Q: What does r²SCAN+rVV10//rev-vdW-DF2 give for the reaction Ti(C6H6)2* → Ti(cyclo[CCHCHCHCHCH])(C6H6)* + H* on Si-terminated C54-TiSi2(111) precovered with 13.2 H per nm² (1.82 nm² cell) (remark: the same calculation in rev-vdW-DF2 missed its lab check on clean surfaces' barriers; the surface itself rearranges; the layer rearranges into a lower form than its reference; the layer has a lower arrangement that the search missed; counts from the reactant's rearranged layer; the search may have missed a lower arrangement of the layer; may include a further rebuilding of the surface)?
A: The reaction barrier measured from the adsorbed reactant is 1.02 eV.

Q: What does HSE give for V_O with NH added near the interface of m-HfO2(001) on a-SiO2 (0.7 Å into the monoclinic HfO2 from interface 1) (remark: one site in one model)?
A: The M_tot (spin) for charge state -1 is 1 Bohr magnetons and the maximum Hirshfeld spin moment on a single atom (Si), charge state -1 is 0.69 Bohr magnetons.

Task: estimate the binary-encounter-Bethe (BEB) theory on G0W0 levels//ωB97X-D3(BJ) result for gaseous GaMe(OMe) (name: methoxo(methyl)gallium) (remark: not checked against measurements).
Answer: total ionisation cross section σ_ion for 50 eV electrons 10.8 Å², total ionisation cross section σ_ion for 70 eV electrons 11.6 Å², total ionisation cross section σ_ion for 100 eV electrons 11.4 Å², total ionisation cross section σ_ion for 200 eV electrons 9.32 Å², total ionisation cross section σ_ion for 500 eV electrons 5.76 Å² and total ionisation cross section σ_ion for 1000 eV electrons 3.61 Å²

Q: What does GGA-PBEsol give for the band of the Si-O stretch of O bonded to Hf and Si (mixed with the Hf-O stretch of O bonded to Hf and Si; the higher in wavenumber of 2 such; one mode per cell) at the reacting site after the step Hf-O-H* + SiMe3(NMe2) → Hf-O-SiMe3* + HNMe2 (earlier: HfCl4 binds at O-H and loses Cl as HCl, then H2O replaces the grafted group's Cl with OH, releasing HCl (three times)) on (101)-oriented alpha-cristobalite SiO2 with 4.9 Q3 Si-OH surface sites per nm² (1.6 nm² cell) (remark: not checked against measurements; another conformer than in r2SCAN+rVV10; a dipole slope is far from the other methods'; the product may have lower forms)?
A: The integrated IR absorption intensity per cell, polarised along the surface normal is 110 km/mol.

Q: What does HSE give for H_i–In_Sn in tetragonal rutile stannic oxide (charge +1, spin 1/2, about C1 symmetry, nucleus: Sn with 6 O at 2.04 to 2.09 Å, 4.78 Å from the atom with the most spin) (remark: the isotropic part lacks core polarization)?
A: The A(¹¹⁹Sn) principal value (smallest in magnitude) is 16.4 MHz, the principal ¹¹⁹Sn hyperfine coupling constant of intermediate magnitude is 19.1 MHz and the A(¹¹⁹Sn) principal value (largest in magnitude) is 19.2 MHz.

Q: What does ωB97M-V/SMD//B3LYP-D4 give for the aqueous cleavage of the Si-Br bond of Si(SiH3)3-Br (a cluster model of silicon after a halogen's etch) by HF2⁻ (no further explicit waters, etchant at 1 mol/L, associative path) (remark: this method missed its lab check; the change with temperature is unreliable; rough, as its top isn't a saddle; with so few waters the barrier may be far off)?
A: The largest free energy barrier at 80 °C measured from the reactants or any preceding minimum is 28.3 kJ mol⁻¹ and the log10 k (Eyring, per bond, k in s⁻¹, 80 °C, 1 M etchant) is 8.7.

Task: estimate the r²SCAN+rVV10 result for GaN(0001), with three F for every four top Ga atoms, after adsorbing 3.8 HF per nm² (1.05 nm² cell) (remark: a rebuilt layer, which a real surface needn't reach; from a provisional projection; the polar slab has an unscreened field).
Answer: mean ICOHP for H-N pairs where the added H binds to 1 N -8.88 eV and average covalent bond order ICOBI between H and N for newly added H bonded to 1 N 0.82

Task: estimate the r²SCAN result for interstitial Rh in amorphous Y2Si2O7 (charge +3, mean over cells' lowest sites) (remark: a learned potential made the glass).
Answer: Bader partial charge of rhodium 1.32 e and total magnetic moment 0.0 Bohr magnetons